MgBeH4 (Cmcm) | HSE06 | calculated smallest direct gap 4.61 eV | crystallographic density Dx 1.16 g/cm³
OH2SCl4 (P1, no. 1) | r²SCAN+D3 | magnetization M 0.0 μB/atom
Cs2PbCdF6 (Fm-3m) | r²SCAN+rVV10 | atomic volume 20 Å³/atom
PtMgLa2O6 (P2_1/c, no. 14) | r2SCAN | enthalpy of formation -2.8 eV/atom
NiK2O3 (Cmcm, no. 63) | r²SCAN+U | enthalpy of formation -1.2 eV/atom
VK2Cl6 (I4/mmm, no. 139) | r²SCAN+U+rVV10 (remark: the magnetic order is undecided) | magnetization M 0.1 μB/atom
MoLiRb2Cl6 (R3, no. 146) | r²SCAN+U+rVV10 | enthalpy of formation -1.9 eV/atom
H6O2MnF6 (P321, no. 150) | r²SCAN+rVV10 | atomic volume 8 Å³/atom
SnInIr (Fddd, no. 70) | r2SCAN | bulk modulus K 133 GPa
Mn10Tb3Na23O36 (P1, no. 1) | r²SCAN+U | crystallographic density Dx 4.49 g/cm³ | E_compound − E_competing phases 36 meV atom⁻¹
K3V5O10 (P1) | PBE | magnetization M 0.1 μB/atom
potassium tetraoxorhenate(VII) (I4_1/a, no. 88) | PBE | bulk modulus K 18 GPa [experiment: bulk modulus 18 GPa]
Mn2ZnF6 (C2/m, no. 12) | r2SCAN | site magnetic moment (max.) 4.23 Bohr magnetons | magnetisation μ0M 0.52 T | magnetic energy difference ΔE = E_other − EFM (lowest-energy other order) -16 meV per magnetic atom
Al3Mg3N5 (R3m, no. 160) | HSE06 | calculated smallest direct gap 3.39 eV | crystallographic density Dx 3.03 g/cm³ | E_compound − E_competing phases 70 meV atom⁻¹ [experiment: Al3Mg3N5 (hexagonal): density 3.05 g/cm³]
BaNaAs (P4/nmm, no. 129) | r2SCAN | magnetization M 0.0 μB/atom
Pt3MnO6 (Cmmm, no. 65) | r²SCAN+U+rVV10 | magnetization M 0.0 μB/atom
ZrNpC2 (P4/nmm, no. 129) | r2SCAN | site magnetic moment (max.) 2.58 Bohr magnetons | magnetisation μ0M 0.00 T | absolute value of the spin polarization at EF 0.0 % | magnetic energy difference ΔE = E_other − EFM (lowest-energy other order) -9.6 meV per magnetic atom
MoKF4 (C2/m, no. 12) | r2SCAN | atomic volume 17 Å³/atom
Ba3Ho4O9 (P-6) | r2SCAN | enthalpy of formation -3.4 eV/atom
SnHf4B4S (P-6m2, no. 187) | PBE | atomic volume 14 Å³/atom
RbCs3Te6 (Pm, no. 6) | r2SCAN | crystallographic density Dx 4.61 g/cm³ | E_compound − E_competing phases 10 meV atom⁻¹ | cohesive energy of the solid 2.54 eV/atom
ZnNaP (F-43m, no. 216) | PBE | atomic volume 19 Å³/atom
MoSi2O9As (P2_1/c, no. 14) | r²SCAN+U | enthalpy of formation -2.3 eV/atom
CrTcF6 (P4/m) | r²SCAN+U | enthalpy of formation -2.6 eV/atom